Formula; Case; Functional; Remark; Result
Q³ α-cristobalite SiO2(101) surface (4.9 SiOH nm⁻²); band of the antisymmetric C-H stretch of CH3 bonded to Si (6 modes per cell) at the reacting site before the step O-SiMe3* + ZrCl4 → O-ZrCl3* + SiMe3Cl (earlier: SiMe3(NMe2) binds at O-H and loses NMe2 as HNMe2), 1.6 nm² cell; PBEsol; "not checked against measurements; rough, from few k-points"; in-plane infrared intensity Ix + Iy per cell 15 km/mol
(0001) face of beta-Si3N4 carrying 6.0 NH2 sites and 6.0 NH sites per nm²; "band of the wag of BH2 bonded to B and N (the lower in wavenumber of 2 such; 2 modes per cell) at the reacting site after the step N-H* + B2H6 → N-B2H5* + H2, 1.5 nm² cell"; r²SCAN+rVV10; "not checked against measurements; the product may have lower forms"; IIR per cell (E ⊥ surface) 4.6 km/mol
amorphous InGaZnO4 with 6.9 OH/nm²; "band of the bend of OH bonded to Ga and In (mixed with the bend of OH bonded to two Zn; the lower in wavenumber of 2 such; one mode per cell) at the reacting site before the step O-SiH3* + H2O → O-SiH2(OH)* + H2 (earlier: SiH3(NiPr2) binds at O-H and loses NiPr2 as HNiPr2), 1.2 nm² cell"; PBEsol; "not checked against measurements; one small patch, and a learned potential made the glass; rough, from few k-points"; in-plane infrared intensity Ix + Iy per cell 6.3 km/mol
otherwise H-covered Si(001)-2×1; "band of the Si-H stretch of SiH bonded to Cl and two Si (one mode per cell) at the reacting site before the step Cl* + H* → HCl(g) (with both atoms from the first of two neighbouring top atoms that aren't dimerised (SiH-Cl and SiH-H); each site atom also has an outer H), 2.4 nm² cell"; PBEsol; not checked against measurements; IIR per cell (E ⊥ surface) 0.0 km/mol
hydroxylated m-HfO2(-111) with 2.3 terminal and 2.3 bridging OH groups per nm²; band of the antisymmetric C-H stretch of CH3 bonded to In (4 modes per cell) at the reacting site after the step O-H* + InMe3 → O-InMe2* + CH4, 1.3 nm² cell; PBEsol; "not checked against measurements; another conformer than in r2SCAN+rVV10; noisy force constants; the product may have lower forms"; IIR per cell (E ⊥ surface) 1.7 km/mol
AlN(10-10) with OH and H coadsorbed one per site on all first-layer Al and N atoms respectively; "band of the bend of NH bonded to three Al (the 3rd highest in wavenumber of 3 such; 2 modes per cell) at the reacting site after the step O-H* + MoO2Cl2 → O-MoO2Cl* + HCl, 0.9 nm² cell"; PBEsol; "not checked against measurements; the product may have lower forms"; IIR per cell (E ⊥ surface) 12 km/mol
hydroxylated (0001) surface of α-Al2O3 at a bridging OH coverage of 15.3 nm⁻²; band of the symmetric C-H stretch of CH3 bonded to Si (3 modes per cell) at the reacting site before the step O-SiMe3* + TiCl4 → O-TiCl3* + SiMe3Cl (earlier: SiMe3(NMe2) binds at O-H and loses NMe2 as HNMe2), 1.4 nm² cell; PBEsol; "not checked against measurements; rough, from few k-points"; in-plane infrared intensity Ix + Iy per cell 25 km/mol
Ru(0001) (clean); "band of the bend of CH bonded to two C and Ru (mixed with the bend of CH bonded to two C; the 3rd highest in wavenumber of 6 such; 2 modes per cell) at the reacting site before the step C5H5* + H* → CpH (earlier: CpH dissociates at a bond to H), 1.0 nm² cell"; PBEsol; not checked against measurements; IIR per cell (E ⊥ surface) 0.9 km/mol
Al(111) (clean); band of the antisymmetric Mo-C stretch of C bonded to Mo and O (3 modes per cell) at the reacting site after the step Mo(CO)6 → Mo(CO)5* + CO*, 1.1 nm² cell; PBEsol; "not checked against measurements; the product may have lower forms"; IIR per cell (E ⊥ surface) 0.1 km/mol
Ge(100)-(2×1) surface made up of H–Ge–Ge–SH dimers with all SH groups on one side of the row; band of the Ge-H stretch of GeH bonded to three Ge (one mode per cell) at the reacting site before the step S-H* + MoO2Cl2 → S-MoO2Cl* + HCl, 1.3 nm² cell; PBEsol; not checked against measurements; IIR per cell (E ⊥ surface) 10 km/mol
Mo(110) (clean); band of the antisymmetric C-H stretch of CH3 bonded to Al and Mo (one mode per cell) at the reacting site after the step AlHMe2 → AlMe2* + H*, 1.1 nm² cell; PBEsol; "not checked against measurements; the product may have lower forms"; IIR per cell (E ⊥ surface) 0.0 km/mol